1. Al1 Fe2 Ga1 Ni12 in I4/mmm, tetragonal: SOGGA11 (remark: doubtful: it includes the strain energy of another functional's geometry) energy of mixing ΔE_mix (reference states: FeNi6Ga and FeNi6Al, both in space group P4/mmm) 0.842 meV per atom